Relaxed structures from a DFT study of these cases:
- N on Si's site with added H near the interface of nitrided SiO2 on Si(001)
- N on Si's site near the interface of nitrided SiO2 on Si(001)

They can include metastable forms and reference structures, such as a clean host or a free molecule. Learned potentials proposed many of the starting structures, and made any amorphous part.

A periodic cell (H6N10O79Si168, charge +1, net moment 1 μB), relaxed in r2SCAN:
263
Lattice="12.1738 0 0 0 12.1738 0 0.1774 0.0424 29.7856" pbc="T T T"
O 0.74 5.759 0.132
O 4.867 9.856 0.17
O 7.224 2.587 0.311
Si 10.708 11.714 0.32
Si 1.626 0.277 0.364
Si 4.027 5.377 0.549
Si 8.773 3.042 0.558
O 1.281 3.401 0.638
Si 10.772 7.882 0.594
Si 6.369 10.371 0.596
Si 5.791 1.908 0.668
Si 8.492 6.99 0.715
Si 3.42 9.279 0.708
Si 0.07 6.335 1.554
Si 9.795 1.249 1.731
Si 1.408 2.201 1.743
Si 10.933 9.875 1.811
Si 4.85 3.659 1.899
Si 8.605 4.962 1.884
Si 3.749 7.289 1.866
Si 7.344 8.639 1.888
Si 6.105 0.032 2.006
Si 2.416 10.925 1.966
Si 11.637 1.839 3.1
Si 10.548 5.441 3.091
Si 1.83 6.755 3.118
Si 8.025 0.617 3.216
Si 3.071 2.968 3.246
Si 6.729 4.322 3.195
Si 5.549 7.919 3.23
Si 9.15 9.284 3.241
Si 0.584 10.304 3.242
Si 4.234 11.638 3.296
Si 9.835 7.326 4.445
Si 12.192 0.023 4.531
Si 7.364 2.473 4.535
Si 11.035 3.646 4.522
Si 2.411 4.881 4.481
Si 6.128 6.106 4.594
Si 1.229 8.504 4.58
Si 4.883 9.755 4.565
Si 3.682 1.242 4.685
Si 8.56 11.024 4.659
Si 5.552 1.858 5.947
Si 9.187 3.081 5.895
Si 0.638 4.28 5.91
Si 4.247 5.49 5.874
Si 8.001 6.723 5.868
Si 11.577 7.92 5.916
Si 3.061 9.137 5.916
Si 6.702 10.38 5.939
Si 1.814 0.624 5.951
Si 10.406 11.613 5.96
Si 6.109 0.018 7.309
Si 9.773 1.264 7.291
Si 1.228 2.469 7.293
Si 4.887 3.691 7.269
Si 8.569 4.91 7.266
Si 12.185 6.102 7.277
Si 3.654 7.306 7.264
Si 7.347 8.532 7.256
Si 10.988 9.751 7.288
Si 2.442 10.956 7.282
Si 7.946 0.622 8.641
Si 3.061 3.075 8.637
Si 6.716 4.312 8.619
Si 1.834 6.714 8.64
Si 5.491 7.925 8.602
Si 9.152 9.156 8.642
Si 4.259 11.584 8.641
Si 11.583 1.872 8.66
Si 10.371 5.525 8.652
Si 0.636 10.345 8.654
Si 3.641 1.24 9.987
Si 7.323 2.463 9.961
Si 10.975 3.707 10.005
Si 2.461 4.906 10.011
Si 6.097 6.134 9.996
Si 9.745 7.34 10.035
Si 1.219 8.517 10.035
Si 4.862 9.737 9.989
Si 8.536 10.965 10.01
Si 12.191 12.185 9.985
Si 5.48 1.847 11.299
Si 9.135 3.095 11.323
Si 6.68 10.346 11.34
Si 10.377 11.579 11.343
Si 1.831 0.613 11.36
Si 0.635 4.295 11.361
Si 4.278 5.542 11.382
Si 7.897 6.741 11.378
Si 11.564 7.976 11.421
Si 3.026 9.152 11.393
Si 9.794 1.268 12.632
Si 6.036 12.183 12.647
Si 1.219 2.452 12.707
Si 4.919 3.685 12.675
Si 8.473 4.887 12.702
Si 12.124 6.068 12.754
Si 3.685 7.349 12.827
Si 7.28 8.555 12.759
Si 10.957 9.81 12.802
Si 2.383 10.964 12.767
Si 7.918 0.662 13.854
Si 3.122 2.977 13.938
Si 1.679 6.991 13.99
Si 11.579 1.865 14.062
Si 6.697 4.23 14.115
Si 10.272 5.432 14.068
Si 9.095 9.201 14.108
Si 4.237 11.544 14.061
Si 5.508 7.972 14.233
Si 0.574 10.452 14.231
Si 9.679 7.281 15.342
Si 8.51 11.156 15.32
Si 3.754 1.246 15.386
Si 7.407 2.366 15.357
Si 11.038 3.698 15.466
Si 6.038 6.001 15.512
Si 12.2 0.175 15.606
H 2.767 4.511 15.552
Si 1.116 8.579 15.637
Si 4.919 9.87 15.599
N 0.152 4.382 16.263
O 2.831 4.763 16.527
Si 5.758 1.295 16.629
Si 10.106 0.034 16.713
Si 9.373 2.471 16.67
Si 7.849 6.926 16.742
Si 6.604 11.223 16.721
Si 1.943 0.991 16.844
Si 11.284 8.058 16.833
Si 3.147 8.864 16.862
H 10.723 9.436 16.927
Si 4.161 5.794 16.957
O 3.563 7.284 17.044
O 7.198 8.454 17.022
Si 1.314 4.045 17.347
O 1.729 2.467 17.55
H 5.557 1.868 17.988
O 2.398 12.102 18.01
O 8.964 3.234 18.107
N 9.964 11.328 18.239
O 0.436 10.475 18.352
N 7.187 10.782 18.367
O 4.368 5.277 18.461
Si 7.046 9.078 18.531
N 3.006 9.448 18.504
Si 1.964 10.778 18.844
Si 8.431 6.655 19.032
O 5.574 8.698 19.051
Si 8.482 11.648 19.107
Si 11.235 7.399 19.152
Si 11.215 10.539 19.183
O 8.194 1.077 19.287
Si 1.009 5.094 19.44
O 0.507 6.664 19.422
O 8.166 8.26 19.394
Si 8.381 2.68 19.52
O 7.186 5.824 19.62
N 9.993 6.165 19.625
Si 4.102 8.773 19.69
O 6.921 3.273 19.958
Si 3.882 5.653 19.978
N 11.036 8.949 20.007
O 11.936 4.279 20.11
O 3.752 7.256 20.147
O 2.413 5.028 20.272
O 1.955 11.032 20.436
O 11.358 11.657 20.369
Si 6.614 4.719 20.643
Si 10.444 4.74 20.622
O 8.779 11.121 20.615
N 9.448 3.26 20.769
O 5.029 4.954 20.873
O 4.112 9.74 20.989
Si 10.119 11.633 21.418
Si 2.931 10.63 21.667
Si 10.799 8.961 21.754
O 7.446 4.971 22.009
O 9.867 0.861 22.087
O 10.631 5.289 22.154
O 9.492 8.138 22.231
Si 9.356 2.371 22.297
O 3.449 12.009 22.318
O 10.533 10.441 22.398
O 12.118 8.443 22.544
O 2.218 9.715 22.776
O 7.889 2.225 23.014
O 5.855 0.535 23.067
O 10.43 2.988 23.316
Si 7.115 5.638 23.446
Si 11.06 4.462 23.487
O 5.518 5.541 23.517
Si 4.322 0.351 23.565
O 0.491 4.394 23.584
O 7.519 7.198 23.588
Si 0.986 9.098 23.605
Si 8.823 8.16 23.724
Si 7.012 1.231 23.971
O 2.954 5.228 24.006
O 3.882 1.8 24.173
O 8.444 9.645 24.28
O 7.935 0.061 24.545
O 0.377 10.265 24.531
O 7.827 4.755 24.595
O 1.454 7.91 24.592
Si 1.623 4.623 24.703
Si 4.417 5.434 24.663
H 9.77 7.564 24.66
O 4.192 11.407 24.732
O 10.42 5.047 24.849
Si 8.761 10.993 25.138
O 10.313 11.459 25.075
O 6.224 1.963 25.23
Si 4.67 2.469 25.454
O 1.918 3.283 25.549
O 4.704 4.091 25.525
O 4.527 6.801 25.52
Si 9.058 4.641 25.642
Si 11.689 10.916 25.718
O 1.116 5.638 25.831
O 5.403 9.392 25.884
Si 0.929 7.21 25.955
Si 4.387 10.647 26.129
O 11.536 7.426 26.247
O 9.148 3.146 26.252
Si 5.305 7.867 26.463
O 0.386 12.047 26.471
O 3.005 9.985 26.683
O 8.379 10.763 26.692
O 8.818 5.667 26.849
O 6.782 7.336 26.771
N 3.806 2.044 26.91
O 11.29 9.88 26.886
Si 2.317 2.923 27.077
O 1.751 7.743 27.226
O 4.868 11.734 27.249
O 9.243 8.211 27.26
Si 10.843 8.408 27.321
O 10.827 1.47 27.493
Si 8.191 7.005 27.471
Si 9.433 2.261 27.585
O 1.186 2.002 27.736
Si 2.903 8.73 27.717
Si 12.275 0.826 27.753
N 8.256 1.053 27.836
H 7.293 1.357 27.761
O 4.349 7.977 27.774
Si 4.228 0.832 28.049
O 2.343 4.239 28.05
Si 8.454 11.551 28.106
O 9.556 3.304 28.841
O 11.371 8.114 28.807
O 9.871 11.32 28.888
O 2.966 0.4 28.976
O 5.367 1.458 29.015
O 7.951 6.781 29.042
O 7.302 10.865 29.017
H 5.115 5.621 29.177
O 2.574 9.195 29.218
N 0.229 0.087 29.338
Si 2.086 4.692 29.602

A periodic cell (H6N10O79Si168, charge +1, net moment 1 μB), relaxed in r2SCAN:
263
Lattice="12.1738 0 0 0 12.1738 0 0.1774 0.0424 29.7856" pbc="T T T"
O 0.735 5.769 0.134
O 4.863 9.872 0.17
O 7.22 2.599 0.308
Si 10.705 11.724 0.321
Si 1.624 0.287 0.366
Si 8.769 3.053 0.559
O 1.278 3.41 0.637
Si 4.023 5.389 0.552
Si 10.77 7.893 0.598
Si 6.365 10.385 0.597
Si 5.788 1.917 0.669
Si 8.491 7 0.716
Si 3.417 9.291 0.709
Si 0.065 6.344 1.558
Si 9.79 1.26 1.73
Si 1.404 2.211 1.743
Si 10.929 9.886 1.813
Si 4.844 3.668 1.898
Si 8.601 4.973 1.884
Si 3.744 7.301 1.867
Si 7.339 8.65 1.885
Si 6.1 0.043 2.008
Si 2.41 10.935 1.968
Si 11.631 1.85 3.1
Si 10.542 5.452 3.095
Si 1.825 6.767 3.12
Si 8.02 0.626 3.218
Si 3.065 2.979 3.247
Si 6.723 4.333 3.192
Si 5.544 7.931 3.231
Si 9.145 9.294 3.241
Si 0.577 10.315 3.247
Si 4.228 11.65 3.296
Si 9.828 7.338 4.447
Si 12.182 0.036 4.533
Si 7.358 2.485 4.531
Si 11.028 3.655 4.522
Si 2.404 4.892 4.481
Si 6.121 6.115 4.591
Si 1.222 8.514 4.583
Si 4.875 9.767 4.564
Si 3.674 1.252 4.685
Si 8.552 11.033 4.66
Si 5.546 1.871 5.943
Si 9.178 3.091 5.896
Si 0.631 4.291 5.911
Si 4.239 5.501 5.874
Si 7.992 6.73 5.866
Si 11.571 7.932 5.921
Si 3.055 9.147 5.919
Si 6.693 10.388 5.938
Si 1.806 0.634 5.952
Si 10.396 11.623 5.965
Si 6.101 0.032 7.303
Si 9.757 1.276 7.296
Si 1.218 2.479 7.292
Si 4.877 3.7 7.268
Si 8.561 4.919 7.266
Si 12.177 6.111 7.279
Si 3.647 7.314 7.267
Si 7.333 8.539 7.252
Si 10.98 9.765 7.292
Si 2.432 10.968 7.283
Si 7.929 0.63 8.65
Si 3.049 3.086 8.638
Si 6.703 4.323 8.62
Si 1.825 6.725 8.643
Si 5.484 7.93 8.606
Si 9.137 9.155 8.633
Si 4.256 11.593 8.635
Si 11.572 1.881 8.661
Si 10.362 5.534 8.653
Si 0.633 10.351 8.661
Si 12.178 0.023 9.987
Si 3.627 1.248 9.984
Si 7.301 2.479 9.972
Si 10.963 3.714 10.005
Si 2.45 4.915 10.014
Si 6.09 6.14 10.004
Si 9.738 7.352 10.032
Si 1.21 8.525 10.04
Si 4.85 9.75 9.981
Si 8.522 10.962 10
Si 5.453 1.844 11.316
Si 9.123 3.1 11.324
Si 6.673 10.339 11.335
Si 10.366 11.557 11.331
Si 1.831 0.609 11.367
Si 0.617 4.319 11.363
Si 4.263 5.566 11.388
Si 7.898 6.74 11.382
Si 11.557 7.958 11.422
Si 3.033 9.145 11.388
Si 9.756 1.242 12.598
Si 6.026 12.173 12.648
Si 1.175 2.467 12.704
Si 4.91 3.719 12.695
Si 8.48 4.889 12.716
Si 12.135 6.093 12.767
Si 3.662 7.37 12.828
Si 7.273 8.552 12.76
Si 10.953 9.799 12.797
Si 2.37 10.953 12.765
Si 7.903 0.65 13.858
Si 3.128 2.868 13.886
Si 11.529 1.833 14.024
Si 6.7 4.246 14.131
Si 10.292 5.428 14.082
Si 1.733 6.863 14.067
Si 9.094 9.188 14.106
Si 4.233 11.505 14.053
Si 5.502 7.957 14.224
Si 0.577 10.414 14.238
Si 8.5 11.14 15.317
Si 3.775 1.221 15.39
Si 7.396 2.364 15.353
Si 11.023 3.641 15.437
Si 9.67 7.272 15.355
Si 6.007 5.997 15.529
Si 12.149 0.152 15.572
Si 1.125 8.548 15.617
Si 4.912 9.84 15.614
N 0.259 4.106 16.161
Si 5.77 1.278 16.641
O 2.902 4.676 16.567
Si 10.079 0.03 16.72
Si 9.36 2.459 16.669
Si 7.829 6.916 16.741
Si 6.6 11.201 16.725
Si 1.93 0.876 16.765
Si 11.289 8.071 16.826
Si 4.113 5.724 16.943
Si 3.132 8.812 16.867
H 10.733 9.45 16.915
O 7.188 8.45 17.029
O 3.528 7.235 17.055
Si 1.457 4.196 17.221
O 1.818 2.418 17.689
H 5.534 1.858 17.992
O 2.393 12.081 18.004
O 8.958 3.23 18.103
N 9.956 11.322 18.243
O 0.431 10.476 18.354
N 7.181 10.774 18.377
O 4.496 5.322 18.466
Si 7.044 9.067 18.539
N 3.002 9.42 18.511
H 2.233 2.3 18.559
Si 1.962 10.742 18.847
Si 8.435 6.649 19.027
Si 11.235 7.413 19.143
O 5.576 8.687 19.07
Si 8.475 11.643 19.115
Si 11.208 10.539 19.186
O 8.19 1.073 19.286
Si 1.019 5.126 19.369
O 0.517 6.69 19.416
O 8.173 8.254 19.395
Si 8.384 2.677 19.519
O 7.209 5.817 19.649
N 10.007 6.166 19.606
Si 4.102 8.757 19.702
O 6.927 3.265 19.972
O 11.957 4.28 20.03
Si 3.921 5.651 19.951
N 11.036 8.955 20.012
O 2.441 4.994 20.173
O 3.749 7.245 20.173
O 1.967 11.046 20.429
O 11.357 11.664 20.366
Si 10.471 4.735 20.588
O 8.779 11.123 20.623
Si 6.622 4.712 20.66
N 9.466 3.259 20.755
O 5.033 4.941 20.888
O 4.11 9.738 20.992
Si 10.12 11.637 21.421
Si 2.936 10.634 21.668
Si 10.803 8.963 21.759
O 7.45 4.956 22.029
O 9.874 0.867 22.085
O 10.68 5.28 22.117
O 9.497 8.14 22.237
Si 9.363 2.378 22.29
O 3.454 12.018 22.312
O 10.54 10.446 22.399
O 12.122 8.447 22.547
O 2.213 9.728 22.776
O 7.895 2.231 23.005
O 5.857 0.546 23.06
O 10.436 2.996 23.308
Si 11.073 4.467 23.47
O 5.518 5.557 23.52
Si 7.116 5.641 23.456
Si 4.327 0.356 23.565
O 0.502 4.388 23.583
O 7.526 7.201 23.589
Si 0.987 9.105 23.611
Si 8.826 8.168 23.729
Si 7.016 1.24 23.966
O 2.954 5.24 24.012
O 3.882 1.802 24.174
O 8.445 9.654 24.28
O 7.938 0.068 24.537
O 0.377 10.273 24.534
O 7.819 4.762 24.613
O 1.46 7.919 24.596
Si 1.625 4.63 24.708
Si 4.418 5.444 24.667
H 9.772 7.577 24.668
O 4.197 11.406 24.725
O 10.415 5.067 24.817
Si 8.761 11.003 25.139
O 10.314 11.466 25.074
O 6.226 1.971 25.223
Si 4.671 2.475 25.455
O 4.706 4.096 25.522
O 4.529 6.807 25.529
O 1.925 3.292 25.553
Si 9.069 4.656 25.639
Si 11.69 10.927 25.721
O 1.103 5.644 25.827
O 5.409 9.398 25.884
Si 0.931 7.218 25.958
Si 4.39 10.651 26.127
O 9.17 3.163 26.25
O 11.54 7.445 26.25
Si 5.312 7.874 26.468
O 0.389 12.062 26.468
O 3.008 9.985 26.677
O 8.377 10.778 26.692
O 8.843 5.687 26.843
O 6.79 7.34 26.767
N 3.809 2.052 26.911
O 11.295 9.896 26.893
Si 2.32 2.932 27.082
O 1.762 7.74 27.227
O 4.865 11.742 27.245
O 9.246 8.23 27.263
Si 10.846 8.423 27.327
O 10.829 1.48 27.494
Si 8.2 7.017 27.47
Si 9.438 2.275 27.586
O 1.188 2.012 27.738
Si 2.909 8.735 27.718
Si 12.277 0.836 27.755
N 8.258 1.068 27.831
H 7.295 1.377 27.777
O 4.358 7.988 27.779
Si 4.228 0.838 28.05
O 2.344 4.25 28.052
Si 8.452 11.565 28.107
O 9.555 3.318 28.841
O 11.374 8.125 28.811
O 9.868 11.33 28.887
O 2.966 0.407 28.977
O 5.369 1.462 29.014
O 7.956 6.788 29.039
O 7.297 10.883 29.017
H 5.108 5.631 29.178
O 2.574 9.205 29.216
N 0.228 0.095 29.338
Si 2.083 4.703 29.605

A periodic cell (H6N10O79Si168, charge +1, net moment 1 μB), relaxed in r2SCAN:
263
Lattice="12.1738 0 0 0 12.1738 0 0.1774 0.0424 29.7856" pbc="T T T"
O 0.738 5.765 0.137
O 4.865 9.868 0.166
O 7.223 2.597 0.303
Si 10.707 11.722 0.325
Si 1.625 0.285 0.372
Si 8.771 3.053 0.56
O 1.287 3.403 0.63
Si 4.028 5.388 0.554
Si 10.775 7.892 0.601
Si 6.367 10.382 0.599
Si 5.792 1.917 0.672
Si 8.496 6.999 0.717
Si 3.421 9.286 0.711
Si 0.069 6.343 1.562
Si 9.792 1.26 1.731
Si 1.407 2.211 1.746
Si 10.932 9.885 1.816
Si 4.849 3.668 1.9
Si 8.605 4.972 1.886
Si 3.748 7.299 1.871
Si 7.342 8.648 1.886
Si 6.103 0.042 2.008
Si 2.413 10.931 1.968
Si 11.634 1.853 3.101
Si 10.546 5.454 3.098
Si 1.828 6.767 3.123
Si 8.023 0.627 3.22
Si 3.068 2.98 3.249
Si 6.728 4.335 3.196
Si 5.548 7.931 3.234
Si 9.147 9.294 3.244
Si 0.581 10.316 3.248
Si 4.231 11.65 3.297
Si 12.186 0.038 4.534
Si 7.362 2.486 4.534
Si 11.032 3.657 4.525
Si 2.409 4.893 4.484
Si 9.831 7.34 4.451
Si 6.126 6.117 4.597
Si 1.225 8.516 4.585
Si 4.878 9.768 4.566
Si 3.678 1.253 4.686
Si 8.556 11.035 4.662
Si 5.55 1.873 5.945
Si 9.182 3.093 5.899
Si 0.635 4.293 5.913
Si 4.244 5.503 5.878
Si 7.996 6.735 5.873
Si 11.574 7.936 5.925
Si 3.057 9.151 5.92
Si 6.696 10.392 5.94
Si 1.81 0.637 5.954
Si 10.4 11.627 5.965
Si 6.105 0.035 7.306
Si 9.763 1.279 7.298
Si 1.222 2.482 7.295
Si 4.882 3.702 7.272
Si 8.566 4.922 7.27
Si 12.181 6.115 7.28
Si 3.65 7.319 7.268
Si 7.338 8.547 7.257
Si 10.984 9.771 7.295
Si 2.435 10.972 7.285
Si 3.053 3.089 8.641
Si 6.708 4.327 8.624
Si 1.828 6.731 8.645
Si 5.485 7.939 8.606
Si 9.142 9.168 8.64
Si 4.259 11.598 8.638
Si 7.934 0.633 8.651
Si 11.577 1.886 8.664
Si 10.366 5.539 8.657
Si 0.636 10.359 8.666
Si 12.183 0.032 9.995
Si 3.63 1.25 9.989
Si 7.311 2.48 9.973
Si 10.969 3.72 10.009
Si 2.453 4.918 10.014
Si 6.088 6.147 10.001
Si 9.741 7.36 10.031
Si 1.213 8.533 10.04
Si 4.853 9.756 9.985
Si 8.531 10.977 10.014
Si 5.462 1.844 11.313
Si 9.13 3.104 11.329
Si 6.676 10.348 11.34
Si 1.835 0.615 11.378
Si 0.623 4.325 11.368
Si 4.263 5.572 11.387
Si 7.894 6.751 11.374
Si 11.558 7.966 11.421
Si 3.034 9.152 11.39
Si 10.374 11.582 11.351
Si 9.788 1.274 12.633
Si 1.185 2.478 12.72
Si 4.922 3.722 12.684
Si 8.47 4.899 12.701
Si 6.03 12.18 12.656
Si 12.134 6.103 12.763
Si 3.651 7.373 12.827
Si 7.273 8.557 12.761
Si 10.959 9.808 12.799
Si 2.369 10.955 12.774
Si 7.914 0.662 13.857
Si 3.168 2.825 13.87
Si 11.56 1.873 14.084
Si 6.701 4.248 14.127
Si 10.279 5.435 14.058
Si 1.73 6.852 14.079
Si 9.097 9.198 14.103
Si 4.23 11.519 14.061
Si 5.494 7.961 14.215
Si 0.568 10.428 14.249
Si 9.668 7.273 15.339
Si 8.501 11.148 15.315
Si 3.753 1.211 15.427
Si 7.396 2.368 15.355
Si 11.026 3.717 15.476
Si 5.978 5.994 15.518
Si 12.188 0.162 15.597
Si 1.121 8.551 15.61
Si 4.905 9.841 15.608
N 0.118 4.408 16.293
O 2.872 4.67 16.505
Si 5.769 1.283 16.638
Si 10.094 0.031 16.705
Si 9.366 2.468 16.656
Si 7.812 6.917 16.7
Si 6.595 11.206 16.711
Si 1.909 0.991 16.849
Si 11.292 8.039 16.821
Si 4.069 5.709 16.921
Si 3.124 8.813 16.862
O 7.186 8.451 17.012
H 10.726 9.411 16.969
O 3.507 7.231 17.062
Si 1.452 4.083 17.165
O 1.69 2.475 17.533
H 5.555 1.848 17.999
O 2.371 12.113 18.027
O 8.959 3.222 18.115
N 9.958 11.321 18.239
O 0.433 10.46 18.357
N 7.181 10.769 18.366
O 4.442 5.299 18.452
Si 7.038 9.065 18.52
N 3 9.434 18.503
Si 1.963 10.768 18.841
Si 8.397 6.637 18.981
Si 11.212 7.395 19.137
O 5.573 8.684 19.055
Si 8.475 11.627 19.102
Si 11.208 10.526 19.172
O 8.191 1.058 19.303
Si 1.121 5.13 19.272
O 8.159 8.235 19.378
Si 8.359 2.658 19.508
O 0.439 6.593 19.49
O 7.186 5.79 19.607
N 9.964 6.143 19.607
Si 4.099 8.768 19.686
H 11.976 3.241 19.947
Si 3.921 5.657 19.944
O 6.921 3.251 19.993
O 11.928 4.207 20.02
N 11.029 8.932 20.009
O 2.434 5.022 20.222
O 3.75 7.252 20.157
O 1.954 11.027 20.437
O 11.351 11.645 20.365
Si 6.611 4.71 20.649
Si 10.328 4.773 20.626
O 8.771 11.104 20.615
N 9.459 3.246 20.757
O 5.031 4.95 20.885
O 4.117 9.74 20.984
Si 10.109 11.614 21.411
Si 2.938 10.629 21.662
Si 10.807 8.95 21.759
O 7.469 4.979 22.003
O 9.873 0.856 22.065
O 10.705 5.274 22.117
O 9.511 8.115 22.247
Si 9.352 2.354 22.304
O 3.451 12.012 22.314
O 10.526 10.431 22.398
O 12.132 8.448 22.544
O 2.231 9.717 22.78
O 7.893 2.224 23.016
O 5.856 0.535 23.067
O 10.448 2.986 23.288
Si 7.125 5.64 23.445
Si 11.089 4.451 23.482
O 5.531 5.528 23.511
Si 4.322 0.349 23.566
O 0.516 4.369 23.572
O 7.524 7.2 23.589
Si 0.998 9.106 23.61
Si 8.829 8.159 23.736
Si 7.01 1.226 23.977
O 2.965 5.234 24.007
O 3.885 1.798 24.175
O 8.455 9.648 24.281
O 7.946 0.061 24.535
O 0.385 10.277 24.527
O 7.844 4.753 24.586
O 1.46 7.917 24.597
Si 1.639 4.623 24.705
Si 4.431 5.436 24.662
H 9.765 7.56 24.679
O 4.192 11.404 24.729
O 10.428 5.051 24.819
Si 8.77 10.997 25.142
O 10.322 11.464 25.071
O 6.227 1.962 25.231
Si 4.67 2.469 25.46
O 4.713 4.091 25.522
O 4.548 6.804 25.51
O 1.932 3.288 25.552
Si 9.072 4.649 25.638
Si 11.699 10.925 25.72
O 1.098 5.639 25.811
O 5.411 9.398 25.883
Si 0.931 7.213 25.957
Si 4.388 10.647 26.131
O 9.171 3.156 26.247
O 11.541 7.436 26.253
Si 5.318 7.872 26.462
O 0.393 12.059 26.469
O 3.008 9.974 26.678
O 8.384 10.774 26.693
O 8.842 5.686 26.832
O 6.797 7.341 26.763
N 3.81 2.049 26.914
O 11.303 9.888 26.885
Si 2.322 2.931 27.086
O 1.768 7.726 27.226
O 4.862 11.738 27.247
O 9.251 8.227 27.261
Si 10.852 8.419 27.329
O 10.83 1.475 27.488
Si 8.205 7.016 27.47
Si 9.439 2.269 27.589
O 1.185 2.013 27.734
Si 2.912 8.723 27.719
Si 12.278 0.833 27.758
N 8.259 1.063 27.832
H 7.295 1.375 27.806
O 4.36 7.974 27.77
O 2.345 4.253 28.049
Si 4.229 0.835 28.056
Si 8.455 11.561 28.11
O 9.555 3.316 28.839
O 11.38 8.126 28.813
O 9.874 11.325 28.886
O 2.964 0.409 28.978
O 5.372 1.46 29.015
O 7.964 6.781 29.037
O 7.299 10.879 29.016
H 5.113 5.632 29.179
O 2.58 9.192 29.216
N 0.229 0.095 29.34
Si 2.089 4.702 29.606
